Computed values

| Crystal | Space group | Functional | CIELAB lightness L* | a* (CIELAB colour) | CIELAB b* | Chroma C* |
|---|---|---|---|---|---|---|
| MnCoPtGa | F-43m | DFT-r2SCAN | 74 | -10 | 2 | 11 |
| Cr2 Fe1 N1 Zn1 | P4/mmm, no. 123 | DFT-r2SCAN | 74 | 4 | 2 | 4 |
| Cs3Cd4F12 | Im-3m | DFT-r2SCAN | 13 | -3 | -10 | 10 |
| Al1 Hf1 Sc1 Zn1 | P4mm, no. 99 | DFT-r2SCAN | 80 | 0.00 | 0.00 | 1 |
| Au1 La2 Mg4 Pd1 | Amm2, no. 38 | DFT-r2SCAN | 84 | 0.00 | 2 | 2 |
| Ag5 Au4 Pt2 | P2/m, no. 10 | DFT-r2SCAN | 83 | -1 | 5 | 5 |
| ZrIr3Si2 | C2/m | DFT-r2SCAN | 75 | -1 | 1 | 1 |
| In2 Mg1 Zr1 | P4/mmm, no. 123 | DFT-r2SCAN | 78 | 1 | -1 | 1 |